First-principles data

Formula & Symmetry & Case & Functional & Remark & Result \\
\hline
Ca₄Au₅Si₃ & Cm & neutral calcium vacancy (next to 7 Au, 4 Ca and 5 Si), 36-atom cell, from the pure elements & r2SCAN & - & energy of formation 2.88 eV \\
BeCdSn2As4 & C2 & - & HSE06 & - & calculated electronic band gap 0.81 eV \\
Sc₈TaSbS₄ & Amm2 & - & PET-MAD-S 1.6 (machine-learned potential) & - & volume 20.7 A^3/atom \\
Pd4Cu5 & I4/mmm & (110) surface, 22.6 Å film & r2SCAN+rVV10 & - & DOS near E_F (about ±0.2 eV) 0.487 states/eV per atom \\
ZrTi₃N₄ & I4/mmm & (100) surface plane, 8.6 Å film & PBEsol & - & calculated electronic band gap 0.00 eV \\
Ca₃Pt₇Al₂ & C2/m & neutral aluminum-on-calcium antisite defect (20-fold site), 36-atom cell & r2SCAN & - & DOS near E_F (about ±0.4 eV) 0.376 states/eV per atom \\
CsRb₂MgBr₅ & Immm & - & DD-r2SCANH & - & calculated widest band gap in the vicinity of the Fermi level 6.900 eV; calculated electronic gap between occupied and empty levels 6.900 eV \\
LiLaGe₂ & Pnma & neutral germanium vacancy (4-fold site), 32-atom cell & AM05 & - & DOS near E_F (about ±0.4 eV) 0.335 states/eV per atom \\
SrFe₂O₆ & P3̄1m & - & PBEsol+U & - & volume 12.4 A^3/atom \\
Mg₆Ir & Cmcm & neutral iridium vacancy, 42-atom cell, Ir-rich & LDA & doubtful: it includes the strain energy of another functional's geometry & energy of formation 1.81 eV \\
Ba₂AgSi & - & (112̄0)-oriented film, about 9 Å thick (on the ordered crystal's own axes), with Au for the outermost Ag & WC & - & DOS near E_F (about ±0.2 eV) 0.747 states/eV per atom \\
Cs₂CuAuCl₆ & I4/mmm & - & HSE06 & - & cell parameter a 7.440 Å; unit-cell parameter c 11.06 Å; ρ_calc 4.010 g cm⁻³; ⟨d_NN⟩ 2.552 Å; average distance from Cs to its 12 nearest neighbors 3.810 Å \\